Computed values

Sr$_3$Fe$_3$NbSi$_2$O$_{14}$ (P321) was studied in r2SCAN+U, where its average Sr Bader charge equals 1.68 e, its average Fe Bader charge equals 1.89 e, its average Nb Bader charge equals 2.88 e, its average Si Bader charge equals 3.30 e and its average O Bader charge equals -1.44 e.
Within r2SCAN+rVV10, In$_4$Cl$_3$F (Pmn2$_1$) is found to have an average In Bader charge of 0.76 e, an average Cl Bader charge of -0.74 e and an average F Bader charge of -0.83 e.